Simulation summary

| Formula | Space group | Case | Method | Result |
|---|---|---|---|---|
| hexagonal NiTe | P6<sub>3</sub>/mmc, hexagonal | - | revTPSS | density of states within about 0.2 eV of the Fermi level 0.584 states/eV per atom |
| hexagonal ordered In<sub>0.5</sub>Ga<sub>0.5</sub>S | P-6m2, hexagonal | -2.25% uniaxial strain along [1-100], other dimensions held | PBE+D3(BJ) | mean electron mass 0.17 electron masses |
| PdSi4 | Ccce | - | GGA-PBEsol | bulk modulus 133 GPa |
| CdZn3Te4 | Cm | -2.25% biaxial strain in the (001) plane | GLLB-SC | hole mass (harmonic mean over directions) 0.223 m_e |